Compound & Space group & Method & Result \\
\hline
UCuAsN & No. 129 & r²SCAN & states at the Fermi level per eV per atom of its element (U 6d) 0.070; states at the Fermi level per eV per atom of its element (U 5f) 1.27; states at the Fermi level per eV per atom of its element (Cu 3d) 0.055; states at the Fermi level per eV per atom of its element (As 4s) 0.011; states at the Fermi level per eV per atom of its element (As 4p) 0.13; states at the Fermi level per eV per atom of its element (N 2p) 0.014 \\
Ag4HgGe2S7 & No. 9 & r²SCAN & electrons per atom (filled shells, Ag 4d) 9.8; band centre from the valence band top (filled shells, Ag 4d) -2.98 eV; electrons per atom (filled shells, Hg 5d) 9.9; band centre from the valence band top (filled shells, Hg 5d) -6.79 eV; electrons per atom (filled shells, Ge 4s) 1.2; band centre from the valence band top (filled shells, Ge 4s) -10.52 eV \\